[DFT (r2SCAN)] Au3Mo on an Al2O3 substrate (remark: a learned potential made the glass; this method failed a lab check: effective work function on HfO₂): metal gate effective work function = 4.73 eV
[DFT (r2SCAN)] MoNb on a SiO2 substrate (remark: a learned potential made the glass): metal gate effective work function = 3.93 eV, vacuum work function of the electrode cleaved from the insulator = 3.90 eV, unrelaxed W_sep = 2.12 J/m2
[DFT (r2SCAN)] PtSc on amorphous ZrO2 (remark: a learned potential made the glass; this method failed a lab check: effective work function on HfO₂): metal gate effective work function = 3.67 eV
[DFT (r2SCAN)] V on amorphous SiO2 (remark: a learned potential made the glass): metal gate effective work function = 3.93 eV, vacuum work function of the electrode cleaved from the insulator = 3.87 eV, unrelaxed W_sep = 2.86 J/m2
[DFT (r2SCAN)] Tl3Zr on a ZrO2 substrate (remark: a learned potential made the glass; this method failed a lab check: effective work function on HfO₂): metal gate effective work function = 3.84 eV
[DFT (r2SCAN)] CaCd on an Al2O3 substrate (remark: a learned potential made the glass; this method failed a lab check: effective work function on HfO₂): metal gate effective work function = 3.33 eV
[DFT (r2SCAN)] Sn3Sc on an Al2O3 substrate (remark: a learned potential made the glass; this method failed a lab check: effective work function on HfO₂): metal gate effective work function = 3.87 eV
[DFT (r2SCAN)] Ti on a HfSiO4 substrate (remark: a learned potential made the glass; this method failed a lab check: effective work function on HfO₂): metal gate effective work function = 3.92 eV